PtRh₂ (Pnma), neutral rhodium-on-platinum antisite defect (RhPt), 24 atoms per supercell; r2SCAN; mean outward shift of the defect site's first shell of neighbours -0.016 Å; largest shift of a host atom 0.018 Å
Sc4RhPd2Ag (R-3m), (10-10) surface, 5.3 Å film; HSE06; theoretical band gap 0.00 eV
La2Pd5Zn2 (P4/mmm), neutral Zn interstitial, 36-atom cell; r2SCAN; largest shift of a host atom 0.820 Å
FeCo5Ge3 (P63/mcm), neutral Fe-on-Co antisite (14-fold site), 36-atom cell; r2SCAN; mean outward shift of the defect site's first shell of neighbours -0.017 Å; largest shift of a host atom 0.358 Å
NbFeF₆ (Fm3̄m), neutral niobium vacancy (VNb), 32 atoms per supercell, pure elements as reference; r²SCAN+rVV10 (remark: doubtful: the run may have ended in a false, metastable or unconverged electronic or spin state); defect formation energy 6.03 eV
RbCsTeCl₄Br₂ (I4̄m2); HSE06; energy of mixing from Cs2TeCl4Br2 and Rb2TeCl4Br2 in the I4/mmm structure 1.369 meV/atom
Co₂Fe₈Si(100) slab (C2/m), 6.9 Å thin film; PBEsol; net moment 2.05 μB/atom
half-Heusler PtTiGe (F4̄3m), platinum-site lutetium (LuPt), sublattice concentration 1/8; HSE06 (remark: doubtful: it includes the strain energy of another functional's geometry); substitution energy 2.09 eV
YCuSTe (P21/c), (010) surface, 7.4 Å film; HISS+SOC; theoretical smallest direct gap 1.746 eV
Ag₇Au₄Sb(100) slab (C2/m), 13.0 Å thin film; HSE06; theoretical band gap 0.00 eV
Fe7Co2 (P-3m1), (0001) surface, 21.8 Å film; vdW-DF2; density of states within about 0.2 eV of the Fermi level 0.588 states/eV per atom; spin polarisation near the Fermi level -44.91 %; largest spin moment on one atom 2.987 μB
Ni₄MgAs₂ (P4₂/mnm), neutral magnesium-on-nickel antisite defect (MgNi), 28 atoms per supercell; PBEsol; density of states within about 0.4 eV of the Fermi level 0.593 states/eV per atom
SnPdAg₂(112̄0) slab (P6̄m2), 7.5 Å thin film; r²SCAN+SOC; work function 4.43 eV
TiTa2W2Mo4 (C2/m); r²SCAN+SOC; density of states within about 0.2 eV of the Fermi level 0.548 states/eV per atom
Mn₃BaAs₃(101̄0) slab (P6₃/m), 15.0 Å thin film; HSE06 (remark: doubtful: the result may owe much to the strain of another method's geometry); net moment 1.50 μB/atom
Al₃Cu₂Co(112̄0) slab (P3m1), 4.1 Å thin film; vdW-DF-cx; theoretical band gap 0.00 eV
SnPd₆La₂Ge (C2/m); PBEsol; bulk modulus 73 GPa
ZnHg₃CdS₅ (Cm), neutral sulfur vacancy (VS) (site 2 of 5), 30 atoms per supercell, pure elements as reference; OFR2 (remark: doubtful: it includes the strain energy of another functional's geometry); defect formation energy 1.64 eV
NbTaHf₂C₄ (I4/mmm), neutral nitrogen in an interstitial position (Nᵢ), 32 atoms per supercell; LAK; density of states within about 0.4 eV of the Fermi level 0.251 states/eV per atom
TiNi2Ga (P4/mmm), (110) surface, 6.4 Å film; HSE06; theoretical band gap 0.00 eV
ZrSc₃O (Pm3̄m), neutral oxygen vacancy (VO), 35 atoms per supercell, pure elements as reference; PBEsol; defect formation energy 5.65 eV
Ag2CuInSe4 (I-42m), (100) surface, 7.1 Å film; PBEsol; work function 5.42 eV
RhZrMg₂(100) slab (I4/mmm), 10.7 Å thin film; HSE06; theoretical band gap 0.00 eV
CsNaTlBi (R3m), neutral Na interstitial, 32-atom cell; LDA; theoretical widest gap near the Fermi level 0.420 eV; theoretical gap between filled and empty levels 0.000 eV